Calculated properties

When Fe<sub>4</sub>Ni<sub>5</sub> [I4/mmm] is calculated with r2SCAN meta-GGA, the magnetic moment is 1.73 μB per atom.